Computed values

According to PBEsol on r2SCAN geometries, Pd on Ti's site in amorphous TiSi (mean over sites) (remark: not checked against measurements; a learned potential made the glass; other atoms move most in some hops; sites were chosen for an easy hop of the host's atom) has a jump barrier into an adjacent titanium vacancy of 0.39 eV. According to r²SCAN, amorphous Ti₄₂Si₈N₅₀ with one Ti atom replaced by Pt (average over sites) (remark: not checked against measurements; a learned potential made the glass; some hops don't start from their lowest state; sites were chosen for an easy hop of the host's atom) has a jump barrier into an adjacent titanium vacancy of 0.83 eV. According to PBEsol on r2SCAN geometries, amorphous Ti₃₈B₂₅N₃₇ with one Ti atom replaced by In (average over sites) (remark: not checked against measurements; a learned potential made the glass; other atoms move most in some hops; some hops end in hardly any well; only 2 sites gave a value; sites were chosen for an easy hop of the host's atom) has a jump barrier into an adjacent titanium vacancy of 1.05 eV. According to PBEsol on r2SCAN geometries, amorphous TiSi with one Ti atom replaced by In (average over sites) (remark: not checked against measurements; a learned potential made the glass; only 2 sites gave a value; sites were chosen for an easy hop of the host's atom) has a jump barrier into an adjacent titanium vacancy of 0.27 eV and an Ea(vacancy hop) − Ea(Ti self-hop), from barrier difference minus vacancy binding of -0.75 eV. According to r²SCAN, B on Ti's site in amorphous TiSi (mean over sites) (remark: not checked against measurements; a learned potential made the glass; sites were chosen for an easy hop of the host's atom) has a jump barrier into an adjacent titanium vacancy of 1.13 eV. According to r²SCAN, amorphous TiSi with one Ti atom replaced by Bi (average over sites) (remark: not checked against measurements; a learned potential made the glass; some hops end in hardly any well; only 2 sites gave a value; sites were chosen for an easy hop of the host's atom) has a jump barrier into an adjacent titanium vacancy of 0.31 eV.